otherwise H-terminated Si(001)-2×1, band of the antisymmetric stretch of H bonded to two Si (one mode per cell) at the reacting site after the step Cl* + H* → HCl(g) (with both atoms from the first of two neighbouring top atoms that aren't dimerised (SiH-Cl and SiH-H); each site atom also has an outer H), 2.4 nm² cell / r2SCAN+rVV10 (remark: the product may have lower forms) / harmonic vibrational frequency: 1585 cm⁻¹ / harmonic vibrational frequency upon H-to-D isotopic substitution: 1127 cm⁻¹